At the r2SCAN meta-GGA level, calcium manganese bismuth oxide (CaMn₄BiO₇) (space group No. 5) shows a magnetic moment of 0.00 μB/atom. At the DFT (PBE) level, cubic perovskite CsMgF₃ (+3% axial strain along [111] at fixed cross-section) shows a hole mass (harmonic mean over directions) of 1.481 m_e, an energy relative to the unstrained cell of 5.016 meV/atom and a uniaxial stress, positive in tension of 3.381 GPa.